{"compound": "glassy HfZrON (30.1 at.% Hf, 7.5 at.% Zr, 36.8 at.% O and 25.6 at.% N)", "method": "r2SCAN+rVV10", "remark": "a learned potential made the glass", "mass density [g cm⁻³]": 9.091, "E-modulus [GPa]": 154, "mean number of nearest neighbours around a cation": 5.92, "mean nearest-neighbour bond distance [angstrom]": 2.132, "formation energy per atom (E_form) [eV/atom]": -2.85}
{"compound": "amorphous As40Ge29Te18S13", "method": "r2SCAN with HSE06's shift", "remark": "a learned potential made the glass; this method failed a lab check: Tauc gap, between like materials", "calculated Tauc gap energy ET [eV]": 0.509}
{"compound": "glassy lanthanum zirconium tellurium oxide (Zr/(La+Zr+Te) = 0.4, Te/(La+Zr+Te) = 0.07)", "method": "r2SCAN+rVV10", "remark": "a learned potential made the glass", "mass density [g cm⁻³]": 5.801, "E-modulus [GPa]": 87.3, "mean number of nearest neighbours around a cation": 6.35, "mean nearest-neighbour bond distance [angstrom]": 2.314, "formation energy per atom (E_form) [eV/atom]": -3.52}
{"compound": "glassy aluminum silicon calcium oxide (Si/(Al+Si+Ca) = 0.15, Ca/(Al+Si+Ca) = 0.14)", "method": "r2SCAN+rVV10", "remark": "a learned potential made the glass", "mass density [g cm⁻³]": 2.945, "E-modulus [GPa]": 107, "mean number of nearest neighbours around a cation": 4.61, "mean nearest-neighbour bond distance [angstrom]": 1.890, "formation energy per atom (E_form) [eV/atom]": -3.21}
{"compound": "amorphous Si67Al33 oxynitride with 42% N", "method": "r2SCAN with HSE06's shift", "remark": "a learned potential made the glass", "calculated Tauc gap energy ET [eV]": 5.06, "refractive index n at λ = 633 nm": 1.768}
{"compound": "glassy Si0.12B0.627N0.253:H (17 at.% H, 1.729 g/cm3)", "method": "r2SCAN+rVV10", "remark": "a learned potential made the glass", "E-modulus [GPa]": 101, "mean coordination": 4.13, "mean nearest-neighbour bond distance [angstrom]": 1.728, "formation energy per atom (E_form) [eV/atom]": -0.262, "pressure [GPa]": -2.4}
{"compound": "glassy tin aluminum oxide (Al/(Sn+Al) = 0.27)", "method": "r2SCAN with HSE06's shift", "remark": "a learned potential made the glass", "calculated Tauc gap energy ET [eV]": 2.66, "refractive index n at λ = 633 nm": 1.986}
{"compound": "amorphous Sb40Ge11Te49", "method": "r2SCAN+rVV10", "remark": "a learned potential made the glass", "mass density [g cm⁻³]": 5.861, "E-modulus [GPa]": 23.3, "mean coordination": 2.82, "mean nearest-neighbour bond distance [angstrom]": 2.856, "formation energy per atom (E_form) [eV/atom]": 0.0339}
{"compound": "glassy SiAlON (32.5 at.% Si, 6.6 at.% Al, 32.9 at.% O and 28 at.% N)", "method": "r2SCAN meta-GGA", "remark": "a learned potential made the glass", "zero-frequency dielectric constant": 6.36}
{"compound": "melt-quenched amorphous Co–Mo–B (70 at.% Co, 8 at.% Mo and 22 at.% B)", "method": "r2SCAN meta-GGA", "remark": "a learned potential made the glass", "mass density [g cm⁻³]": 8.515, "mean coordination": 12.2, "mean nearest-neighbour bond distance [angstrom]": 2.422, "formation energy per atom (E_form) [eV/atom]": 0.0369}
{"compound": "glassy Ge–As–Se (35 at.% Ge, 33 at.% As and 32 at.% Se)", "method": "r2SCAN with HSE06's shift", "remark": "a learned potential made the glass", "refractive index n at λ = 1550 nm": 3.751}
{"compound": "amorphous Sb20In5Te75", "method": "r2SCAN with HSE06's shift", "remark": "a learned potential made the glass", "refractive index n at λ = 1550 nm": 4.981}
{"compound": "amorphous Al80B20 oxynitride with 20% N", "method": "r2SCAN+rVV10", "remark": "a learned potential made the glass", "mass density [g cm⁻³]": 2.929, "E-modulus [GPa]": 150, "mean number of nearest neighbours around a cation": 4.18, "mean nearest-neighbour bond distance [angstrom]": 1.767, "formation energy per atom (E_form) [eV/atom]": -2.66}
{"compound": "glassy titanium niobium tantalum oxide (Nb/(Ti+Nb+Ta) = 0.3, Ta/(Ti+Nb+Ta) = 0.07)", "method": "r2SCAN meta-GGA", "remark": "a learned potential made the glass", "zero-frequency dielectric constant": 28.6}
{"compound": "glassy HfAlSiON (30.6 at.% Hf, 4.9 at.% Al, 2.3 at.% Si, 40.4 at.% O and 21.8 at.% N)", "method": "r2SCAN meta-GGA", "remark": "a learned potential made the glass", "zero-frequency dielectric constant": 21.6}
{"compound": "glassy Ge–Sb–Te–S (25 at.% Ge, 20 at.% Sb, 15 at.% Te and 40 at.% S)", "method": "r2SCAN+rVV10", "remark": "a learned potential made the glass", "mass density [g cm⁻³]": 4.351, "E-modulus [GPa]": 23.5, "mean coordination": 2.71, "mean nearest-neighbour bond distance [angstrom]": 2.502, "formation energy per atom (E_form) [eV/atom]": -0.129}